Computed values

a-In–Ga–Zn–O with cation ratio In:Ga:Zn = 10:1:1, hydroxyl's O at interstitial H (charge +1) by r²SCAN with a full core hole (remark: such values missed their lab check; a learned potential made the glass; some sites aren't minima in HSE06; some sites include a lasting rearrangement of the glass) => arithmetic mean of the oxygen K-edge onsets of 28 sites (defined at 0.25 Mb, 1 eV spectral broadening, energy axis calibrated with the measured ZnO peak) 533.27 eV, O K-edge XANES onset energy (minimum across 28 sites, 0.25 Mb cross-section criterion, 1 eV broadening, energy scale aligned with the measured ZnO peak) 532.49 eV, photon energy at which the O K-edge absorption cross-section rises to 0.25 Mb (highest of 28 sites, 1 eV broadening, calibrated on the experimental ZnO peak) 533.74 eV, O K-edge NEXAFS onset scatter (1σ, N = 28 sites) 0.32 eV, O K-edge XAS onset energy averaged over the 6 sites coordinated by 2 In (at a cross section of 0.25 Mb, broadened by 1 eV, aligned to the experimental ZnO peak) 533.11 eV, O K-edge absorption onset averaged over the 7 sites bonded to 2 In and 1 Zn (0.25 Mb threshold, 1 eV broadening, calibrated to the measured ZnO peak) 533.41 eV
non-crystalline In-Zn oxide of metal composition In:Zn = 2:1, O atom (of a hydroxyl; neighbours Zn at 1.99 Å (which has 4 O), In at 2.30 Å (6 O), In at 2.46 Å (6 O); H at 0.983 Å; 0.98 Å from the defect) at interstitial H (charge +1; as a hydroxyl; nearest metals Zn at 2.4 Å, Zn at 2.6 Å, In at 2.7 Å, In at 2.9 Å and In at 2.9 Å), 1 eV line broadening, absolute energy scale set by the measured peak of ZnO by r²SCAN with a full core hole (remark: such values missed their lab check; a learned potential made the glass) => O K-edge absorption threshold (taken at a cross-section of 0.25 Mb) 533.21 eV, O K-edge absorption centroid position in the 528–548 eV window 539.28 eV, photon energy of the 1st of 3 absorption maxima at the oxygen K edge 534.9 eV, absorption peak position E_peak at the O K edge (peak 2 of 3) 536.8 eV, oxygen K-edge NEXAFS peak position (3rd peak out of 3) 538.9 eV
amorphous Ga-Zn oxide (Ga:Zn = 2:1), O atom (neighbours Ga at 1.87 Å (which has 4 O), Ga at 1.89 Å (4 O), Zn at 1.99 Å (4 O)), defect-free, quenched sample 8, 1 eV broadening, energy scale calibrated to ZnO's measured peak by LAK with a full core hole on r²SCAN geometries (remark: such values missed their lab check; a learned potential made the glass) => O K-edge absorption threshold (taken at a cross-section of 0.25 Mb) 532.57 eV, O K-edge absorption centroid position in the 528–548 eV window 538.45 eV, photon energy of the 1st of 2 absorption maxima at the oxygen K edge 534.1 eV, absorption peak position E_peak at the O K edge (peak 2 of 2) 541.1 eV
a-In–Ga–Zn–O with cation ratio In:Ga:Zn = 1:4:1, O atom (of a hydroxyl; neighbours Ga at 1.91 Å (which has 4 O), Zn at 2.19 Å (4 O), In at 2.37 Å (6 O); H at 0.989 Å; 0.99 Å from the defect) at interstitial H (charge +1; as a hydroxyl; nearest metals Ga at 2.3 Å, Zn at 2.3 Å, Ga at 2.4 Å, Ga at 2.5 Å and In at 2.8 Å), 1 eV line broadening, absolute energy scale set by the measured peak of ZnO by r²SCAN with half a core hole (remark: such values missed their lab check; a learned potential made the glass) => O K-edge absorption threshold (taken at a cross-section of 0.25 Mb) 533.99 eV, O K-edge absorption centroid position in the 528–548 eV window 540.27 eV, photon energy of the 1st of 2 absorption maxima at the oxygen K edge 537.2 eV, absorption peak position E_peak at the O K edge (peak 2 of 2) 539.9 eV
non-crystalline In-Zn oxide of metal composition In:Zn = 1:5, O atom (neighbours Zn at 2.01 Å (which has 4 O), Zn at 2.01 Å (4 O), In at 2.16 Å (5 O), In at 2.27 Å (6 O)), quenched structure 1, no defects, broadening of 1 eV, energy axis shifted so the ZnO peak matches experiment by r²SCAN with a full core hole (remark: such values missed their lab check; a learned potential made the glass) => O K-edge absorption threshold (taken at a cross-section of 0.25 Mb) 531.69 eV, O K-edge absorption centroid position in the 528–548 eV window 538.25 eV, photon energy of the 1st of 2 absorption maxima at the oxygen K edge 533.8 eV, absorption peak position E_peak at the O K edge (peak 2 of 2) 536.9 eV
amorphous InGaZnO4 of low density (4.75 g/cm³), O atom (neighbours Zn at 2.01 Å (which has 4 O), Ga at 2.02 Å (3 O), In at 2.21 Å (5 O), In at 2.21 Å (4 O); 2.51 Å from the defect) at an O vacancy (charge 0; the missing O was bonded to 2 In and 1 Ga; nearest metals Ga at 1.4 Å, In at 1.7 Å, In at 2.3 Å, Ga at 3.3 Å and Zn at 3.8 Å), 1 eV broadening, energy scale calibrated to ZnO's measured peak by r²SCAN with half a core hole (remark: such values missed their lab check; a learned potential made the glass) => O K-edge absorption threshold (taken at a cross-section of 0.25 Mb) 530.99 eV, O K-edge absorption centroid position in the 528–548 eV window 538.36 eV, photon energy of the 1st of 2 absorption maxima at the oxygen K edge 536.8 eV, absorption peak position E_peak at the O K edge (peak 2 of 2) 543.5 eV
non-crystalline In-Zn oxide of metal composition In:Zn = 5:1, O atom (neighbours Zn at 1.95 Å (which has 5 O), Zn at 2.04 Å (5 O), In at 2.18 Å (5 O), In at 2.24 Å (6 O)), no defects, quench no. 5, restructured to lower energy, spectral broadening 1 eV, energy calibration based on the experimental peak position of ZnO by r²SCAN with half a core hole (remark: such values missed their lab check; a learned potential made the glass) => O K-edge absorption threshold (taken at a cross-section of 0.25 Mb) 532.10 eV, O K-edge absorption centroid position in the 528–548 eV window 538.47 eV, photon energy of the 1st of 3 absorption maxima at the oxygen K edge 534.8 eV, absorption peak position E_peak at the O K edge (peak 2 of 3) 536.8 eV, oxygen K-edge NEXAFS peak position (3rd peak out of 3) 545.7 eV
a-In–Ga–Zn–O with cation ratio In:Ga:Zn = 4:1:1, O atom (neighbours In at 2.19 Å (which has 6 O), In at 2.20 Å (6 O), In at 2.24 Å (6 O), In at 2.36 Å (6 O), In at 2.46 Å (6 O)), quenched structure 6, no defects, broadening of 1 eV, energy axis shifted so the ZnO peak matches experiment by LAK with a full core hole on r²SCAN geometries (remark: such values missed their lab check; a learned potential made the glass) => O K-edge absorption threshold (taken at a cross-section of 0.25 Mb) 532.02 eV, O K-edge absorption centroid position in the 528–548 eV window 537.89 eV, photon energy of the 1st of 2 absorption maxima at the oxygen K edge 534.2 eV, absorption peak position E_peak at the O K edge (peak 2 of 2) 538.0 eV
amorphous In-Ga-Zn oxide (In:Ga:Zn = 3:1:2), O atom (neighbours Zn at 1.89 Å (which has 4 O), Zn at 1.97 Å (4 O), In at 2.35 Å (6 O), In at 2.40 Å (6 O)), defect-free, quenched sample 7, 1 eV broadening, energy scale calibrated to ZnO's measured peak by LAK with a full core hole on r²SCAN geometries (remark: such values missed their lab check; a learned potential made the glass) => O K-edge absorption threshold (taken at a cross-section of 0.25 Mb) 531.07 eV, O K-edge absorption centroid position in the 528–548 eV window 538.22 eV, photon energy of the 1st of 2 absorption maxima at the oxygen K edge 533.4 eV, absorption peak position E_peak at the O K edge (peak 2 of 2) 537.3 eV
non-crystalline In-Zn oxide of metal composition In:Zn = 1:2, O atom (neighbours Zn at 1.92 Å (which has 4 O), In at 2.08 Å (5 O), Zn at 2.14 Å (4 O), In at 2.20 Å (6 O)), quenched structure 2, no defects, broadening of 1 eV, energy axis shifted so the ZnO peak matches experiment by LAK with a full core hole on r²SCAN geometries (remark: such values missed their lab check; a learned potential made the glass) => O K-edge absorption threshold (taken at a cross-section of 0.25 Mb) 531.52 eV, O K-edge absorption centroid position in the 528–548 eV window 538.54 eV, photon energy of the 1st of 4 absorption maxima at the oxygen K edge 533.7 eV, absorption peak position E_peak at the O K edge (peak 2 of 4) 536.1 eV, oxygen K-edge NEXAFS peak position (3rd peak out of 4) 538.7 eV, photon energy of the 4th of 4 absorption maxima at the oxygen K edge 543.0 eV
amorphous Ga-Zn oxide (Ga:Zn = 1:5), O atom (neighbours Ga at 1.87 Å (which has 4 O), Zn at 1.96 Å (4 O), Zn at 2.02 Å (3 O), Zn at 2.26 Å (4 O); 2.62 Å from the defect) at an O vacancy (charge 0; the missing O was bonded to 1 Ga and 2 Zn; nearest metals Ga at 1.5 Å, Zn at 1.5 Å, Zn at 1.8 Å, Ga at 3.1 Å and Zn at 3.2 Å), 1 eV broadening, energy scale calibrated to ZnO's measured peak by r²SCAN with half a core hole (remark: such values missed their lab check; a learned potential made the glass) => O K-edge absorption threshold (taken at a cross-section of 0.25 Mb) 532.22 eV, O K-edge absorption centroid position in the 528–548 eV window 538.99 eV, photon energy of the 1st of 3 absorption maxima at the oxygen K edge 534.2 eV, absorption peak position E_peak at the O K edge (peak 2 of 3) 538.0 eV, oxygen K-edge NEXAFS peak position (3rd peak out of 3) 541.8 eV
non-crystalline In-Zn oxide of metal composition In:Zn = 1:3, O atom (of a hydroxyl; neighbours Zn at 2.02 Å (which has 4 O), Zn at 2.06 Å (4 O), In at 2.20 Å (5 O); H at 0.990 Å; 0.99 Å from the defect) at interstitial H (charge +1; as a hydroxyl; nearest metals Zn at 2.4 Å, Zn at 2.4 Å, Zn at 2.6 Å, Zn at 2.6 Å and In at 2.6 Å), 1 eV line broadening, absolute energy scale set by the measured peak of ZnO by r²SCAN with half a core hole (remark: such values missed their lab check; a learned potential made the glass) => O K-edge absorption threshold (taken at a cross-section of 0.25 Mb) 533.41 eV, O K-edge absorption centroid position in the 528–548 eV window 540.13 eV, energy of the sole O K-edge XANES peak 539.8 eV
a-In–Ga–Zn–O with cation ratio In:Ga:Zn = 5:1:3, O atom (neighbours In at 2.06 Å (which has 4 O), In at 2.21 Å (6 O), In at 2.24 Å (5 O), In at 2.25 Å (6 O); 2.52 Å from the defect) at an O vacancy (charge +2; the missing O was bonded to 3 In and 1 Zn; nearest metals Zn at 2.2 Å, In at 2.4 Å, In at 2.5 Å, In at 2.6 Å and In at 3.0 Å), 1 eV line broadening, absolute energy scale set by the measured peak of ZnO by r²SCAN with half a core hole (remark: such values missed their lab check; a learned potential made the glass) => O K-edge absorption threshold (taken at a cross-section of 0.25 Mb) 531.17 eV, O K-edge absorption centroid position in the 528–548 eV window 538.52 eV, photon energy of the 1st of 4 absorption maxima at the oxygen K edge 533.3 eV, absorption peak position E_peak at the O K edge (peak 2 of 4) 537.5 eV, oxygen K-edge NEXAFS peak position (3rd peak out of 4) 540.2 eV, photon energy of the 4th of 4 absorption maxima at the oxygen K edge 546.2 eV
a-In–Ga–Zn–O with cation ratio In:Ga:Zn = 1:3:2, O atom (neighbours Ga at 1.85 Å (which has 4 O), Zn at 1.88 Å (4 O), Ga at 1.92 Å (4 O)), quenched structure 8, no defects, broadening of 1 eV, energy axis shifted so the ZnO peak matches experiment by r²SCAN with a full core hole (remark: such values missed their lab check; a learned potential made the glass) => O K-edge absorption threshold (taken at a cross-section of 0.25 Mb) 532.95 eV, O K-edge absorption centroid position in the 528–548 eV window 538.70 eV, photon energy of the 1st of 3 absorption maxima at the oxygen K edge 535.0 eV, absorption peak position E_peak at the O K edge (peak 2 of 3) 538.0 eV, oxygen K-edge NEXAFS peak position (3rd peak out of 3) 545.0 eV
amorphous In-Ga-Zn oxide (In:Ga:Zn = 1:2:1), O atom (of a hydroxyl; neighbours Ga at 1.89 Å (which has 5 O), Ga at 2.05 Å (5 O); H at 1.001 Å; 1.0 Å from the defect) at interstitial H (charge +1; as a hydroxyl; nearest metals Ga at 2.4 Å, Ga at 2.4 Å, Zn at 2.6 Å, Zn at 2.7 Å and In at 2.8 Å), 1 eV broadening, energy scale calibrated to ZnO's measured peak by r²SCAN with half a core hole (remark: such values missed their lab check; a learned potential made the glass) => O K-edge absorption threshold (taken at a cross-section of 0.25 Mb) 533.84 eV, O K-edge absorption centroid position in the 528–548 eV window 540.22 eV, photon energy of the 1st of 2 absorption maxima at the oxygen K edge 535.9 eV, absorption peak position E_peak at the O K edge (peak 2 of 2) 540.6 eV
non-crystalline Ga-Zn oxide of metal composition Ga:Zn = 1:2, O atom (neighbours Zn at 1.95 Å (which has 3 O), Zn at 1.99 Å (4 O), Ga at 2.06 Å (5 O), Zn at 2.11 Å (5 O); 2.63 Å from the defect) at an O vacancy (charge +2; the missing O was bonded to 4 Zn; nearest metals Zn at 2.2 Å, Zn at 2.6 Å, Zn at 2.8 Å, Ga at 3.1 Å and Zn at 3.3 Å), 1 eV line broadening, absolute energy scale set by the measured peak of ZnO by r²SCAN with a full core hole (remark: such values missed their lab check; a learned potential made the glass; includes a lasting rearrangement of the glass) => O K-edge absorption threshold (taken at a cross-section of 0.25 Mb) 532.12 eV, O K-edge absorption centroid position in the 528–548 eV window 538.46 eV, photon energy of the 1st of 3 absorption maxima at the oxygen K edge 534.0 eV, absorption peak position E_peak at the O K edge (peak 2 of 3) 538.6 eV, oxygen K-edge NEXAFS peak position (3rd peak out of 3) 544.6 eV